Calculated properties

## B2 WMo, superlattice with 1/1 periodicity
HSE06 results
theoretical energy gap: 0.00 eV